Calculated properties

Formula & System & Functional & Remark & Core-level In 3d binding-energy shift (relative to its element's mean in the defect-free film) [eV] \\
\hline
InGaZnO$_4$ with an amorphous structure & In atom (neighbours O at 2.09, 2.10, 2.11, 2.11 and 2.18 Å; nearest metal In at 3.05 Å; 2.42 Å from the defect) at an O vacancy (charge +2; the missing O was bonded to 2 In, 1 Ga and 1 Zn; nearest metals Ga at 2.2 Å, Zn at 2.4 Å, In at 2.4 Å, In at 3.0 Å and Zn at 3.4 Å) & LAK ΔSCF on r²SCAN geometries & not checked against measurements; a learned potential made the glass; without the cell's charged background, about 0.2 eV higher per unit of positive charge & 0.10 \\
a-InGaZnO (In:Ga:Zn = 10:1:1) & In atom (with a share of the trapped electrons; neighbours O at 2.12, 2.14, 2.15, 2.21 and 2.25 Å; nearest metal Zn at 3.18 Å; 2.26 Å from the defect) at an O vacancy (charge 0; the missing O was bonded to 4 In; nearest metals In at 1.7 Å, In at 2.3 Å, In at 2.6 Å, In at 2.7 Å and Ga at 3.4 Å) & r²SCAN ΔSCF & not checked against measurements; a learned potential made the glass; it may ionize in a larger cell & -0.39 \\
a-InZnO (In:Zn = 1:1) & In atom (neighbours O at 2.10, 2.16, 2.17, 2.18, 2.28 and 2.32 Å; nearest metal Zn at 3.10 Å; 3.83 Å from the defect) at interstitial H (charge +1; as a hydroxyl; nearest metals In at 2.5 Å, In at 2.6 Å, In at 2.9 Å, In at 3.2 Å and Zn at 3.2 Å) & LAK ΔSCF on r²SCAN geometries & not checked against measurements; a learned potential made the glass; includes a lasting rearrangement of the glass; without the cell's charged background, about 0.2 eV higher per unit of positive charge & 0.16 \\
amorphous In-Ga oxide (In:Ga = 1:1) & In atom (neighbours O at 2.13, 2.13, 2.24, 2.30 and 2.37 Å; H at 1.88 Å; nearest metal In at 3.15 Å; 1.88 Å from the defect) at an O vacancy holding one H (charge +1; as H on metal; the missing O was bonded to 2 In and 1 Ga; nearest metals In at 1.8 Å, In at 2.0 Å, Ga at 2.8 Å, In at 3.6 Å and Ga at 3.7 Å) & HSE06 ΔSCF on r²SCAN geometries & not checked against measurements; a learned potential made the glass; includes a lasting rearrangement of the glass; without the cell's charged background, about 0.2 eV higher per unit of positive charge & -0.20 \\
a-InGaZnO (In:Ga:Zn = 1:3:2) & In atom (neighbours O at 2.08, 2.13, 2.13, 2.14 and 2.16 Å; nearest metal Ga at 2.97 Å), no defects, quench #7 & HSE06 ΔSCF on r²SCAN geometries & not checked against measurements; a learned potential made the glass & 0.17 \\
amorphous In-Zn oxide (In:Zn = 1:2) & In atom (with a share of the trapped electrons; neighbours O at 2.13, 2.25, 2.28 and 2.32 Å; nearest metal Zn at 2.62 Å; 4.24 Å from the defect) at interstitial H (charge -1; as a hydroxyl; nearest metals Zn at 2.5 Å, Zn at 2.5 Å, Zn at 2.6 Å, Zn at 2.6 Å and In at 2.7 Å) & HSE06 ΔSCF on r²SCAN geometries & not checked against measurements; a learned potential made the glass; it may ionize in a larger cell; metals trap two of the electrons, and in HSE06 such forms are almost never as stable as charge +1; without the cell's charged background, about 0.2 eV higher per unit of positive charge & -0.46 \\
a-InGaO (In:Ga = 3:1) & In atom (with a share of the trapped electrons; neighbours O at 2.07, 2.14 and 2.15 Å; nearest metal In at 2.87 Å; 1.81 Å from the defect) at an O vacancy (charge 0; the missing O was bonded to 4 In; nearest metals In at 1.8 Å, In at 2.2 Å, In at 2.3 Å, In at 2.4 Å and Ga at 3.6 Å) & r²SCAN ΔSCF & not checked against measurements; a learned potential made the glass & -0.32 \\
amorphous In-Ga-Zn oxide (In:Ga:Zn = 5:1:6) & In atom (with a share of the trapped electrons; neighbours O at 2.17, 2.18, 2.21 and 2.52 Å; nearest metal Zn at 2.73 Å; 3.26 Å from the defect) at interstitial H (charge -1; as a hydroxyl; nearest metals Zn at 2.3 Å, In at 2.6 Å, In at 2.8 Å, Zn at 2.9 Å and In at 2.9 Å) & r²SCAN ΔSCF & not checked against measurements; a learned potential made the glass; it may ionize in a larger cell; metals trap two of the electrons, and in HSE06 such forms are almost never as stable as charge +1; without the cell's charged background, about 0.2 eV higher per unit of positive charge & -0.64 \\
a-InGaZnO (In:Ga:Zn = 1:1:4) & In atom (with a share of the trapped electrons; neighbours O at 2.08, 2.12, 2.17 and 2.17 Å; nearest metal Ga at 2.77 Å; 2.55 Å from the defect) at an O vacancy holding one H (charge -1; as H on metal; the missing O was bonded to 1 In and 2 Zn; nearest metals Zn at 1.9 Å, Zn at 1.9 Å, In at 2.5 Å, Zn at 3.0 Å and Ga at 3.1 Å) & HSE06 ΔSCF on r²SCAN geometries & not checked against measurements; a learned potential made the glass; metals trap two of the electrons, and in HSE06 such forms are almost never as stable as charge +1; includes a lasting rearrangement of the glass; without the cell's charged background, about 0.2 eV higher per unit of positive charge & -0.22 \\
a-InGaZnO (In:Ga:Zn = 3:1:2) & In atom (neighbours O at 2.04, 2.10, 2.12 and 2.23 Å; H at 1.77 Å; nearest metal Zn at 2.99 Å; 1.77 Å from the defect) at an O vacancy holding one H (charge +1; as H on metal; the missing O was bonded to 4 In; nearest metals In at 2.0 Å, In at 2.3 Å, In at 2.4 Å, In at 2.4 Å and In at 3.4 Å) & HSE06 ΔSCF on r²SCAN geometries & not checked against measurements; a learned potential made the glass; the structure isn't a minimum in HSE06; includes a lasting rearrangement of the glass; without the cell's charged background, about 0.2 eV higher per unit of positive charge & 0.12 \\
a-InGaZnO (In:Ga:Zn = 2:1:2) & In atom (neighbours O at 2.01, 2.06, 2.16 and 2.22 Å; nearest metal Zn at 3.02 Å; 2.54 Å from the defect) at an O vacancy (charge +2; the missing O was bonded to 3 In; nearest metals In at 2.5 Å, In at 2.5 Å, In at 2.5 Å, In at 3.3 Å and Zn at 3.4 Å) & HSE06 ΔSCF on r²SCAN geometries & not checked against measurements; a learned potential made the glass; includes a lasting rearrangement of the glass; without the cell's charged background, about 0.2 eV higher per unit of positive charge & 0.88 \\
a-InGaZnO (In:Ga:Zn = 3:1:1) & In atom (neighbours O at 2.08, 2.11, 2.21, 2.22 and 2.32 Å; nearest metal Zn at 3.19 Å; 2.2 Å from the defect) at an O vacancy (charge +2; the missing O was bonded to 3 In; nearest metals In at 2.2 Å, In at 2.2 Å, In at 2.7 Å, In at 3.4 Å and In at 3.6 Å) & HSE06 ΔSCF on r²SCAN geometries & not checked against measurements; a learned potential made the glass; includes a lasting rearrangement of the glass; without the cell's charged background, about 0.2 eV higher per unit of positive charge & 0.35 \\
a-InGaZnO (In:Ga:Zn = 4:1:1) & In atom (neighbours O at 2.17, 2.21, 2.24, 2.25 and 2.26 Å; H at 1.85 Å; nearest metal Ga at 3.20 Å; 1.85 Å from the defect) at an O vacancy holding one H (charge -1; as H on metal; the missing O was bonded to 4 In; nearest metals Ga at 1.7 Å, In at 1.7 Å, In at 1.8 Å, In at 3.2 Å and Zn at 3.6 Å) & r²SCAN ΔSCF & not checked against measurements; a learned potential made the glass; it may ionize in a larger cell; metals trap two of the electrons, and in HSE06 such forms are almost never as stable as charge +1; without the cell's charged background, about 0.2 eV higher per unit of positive charge & -0.07 \\
a-InGaZnO (In:Ga:Zn = 2:1:1) & In atom (with a share of the trapped electrons; neighbours O at 2.16, 2.27, 2.35 and 2.45 Å; nearest metal In at 2.91 Å; 2.9 Å from the defect) at interstitial H (charge -1; as a hydroxyl; nearest metals Zn at 2.4 Å, Ga at 2.9 Å, In at 2.9 Å, In at 2.9 Å and In at 3.0 Å) & r²SCAN ΔSCF & not checked against measurements; a learned potential made the glass; it may ionize in a larger cell; metals trap two of the electrons, and in HSE06 such forms are almost never as stable as charge +1; without the cell's charged background, about 0.2 eV higher per unit of positive charge & -0.31 \\
a-InGaZnO (In:Ga:Zn = 5:1:3) & In atom (with a share of the trapped electrons; neighbours O at 2.10, 2.11, 2.28 and 2.30 Å; nearest metal In at 2.80 Å; 2.7 Å from the defect) at interstitial H (charge -1; as a hydroxyl; nearest metals Ga at 2.4 Å, Ga at 2.6 Å, Zn at 2.6 Å, In at 2.7 Å and In at 2.8 Å) & HSE06 ΔSCF on r²SCAN geometries & not checked against measurements; a learned potential made the glass; it may ionize in a larger cell; metals trap two of the electrons, and in HSE06 such forms are almost never as stable as charge +1; includes a lasting rearrangement of the glass; without the cell's charged background, about 0.2 eV higher per unit of positive charge & -0.55 \\
a-InGaZnO (In:Ga:Zn = 1:2:1) & In atom (neighbours O at 2.19, 2.19, 2.22, 2.25 and 2.31 Å; H at 1.75 Å; nearest metal Zn at 2.94 Å; 1.75 Å from the defect) at interstitial H (charge -1; as H on metal; nearest metals In at 1.8 Å, Ga at 2.2 Å, Ga at 2.7 Å, Zn at 3.1 Å and In at 3.1 Å) & r²SCAN ΔSCF & not checked against measurements; a learned potential made the glass; usually not the lowest form at this charge; without the cell's charged background, about 0.2 eV higher per unit of positive charge & -0.19 \\